Calculated properties

Within HSE03, Cd<sub>2</sub>Cu<sub>3</sub>Co<sub>3</sub>N<sub>2</sub> [P-4m2, #115] ((001) in-plane biaxial strain of +0.8%) is found to have a computed band gap of 0.00 eV.